r²SCAN+rVV10 shifted to the HSE06 gap gives rhombohedral PmLiTe2 (R-3m, rhombohedral) (remark: 4f levels left out) a computed absorption onset energy minus bandgap of 1.31 eV, a direct absorption edge (α = 10 μm⁻¹) of 2.71 eV, a direct optical absorption coefficient α at λ = 589 nm of 0.00 per μm and an ideal solar cell efficiency for a 0.5 μm thick absorber with direct absorption only of 4.1 %.
DFT-r2SCAN predicts that tetragonal Ta2AcTlO7 (P4/mmm, tetragonal) has an avg. Bader charge (Tl) of 0.84 e, an avg. Bader charge (Ac) of 2.31 e, an avg. Bader charge (Ta) of 2.96 e and an avg. Bader charge (O) of -1.30 e.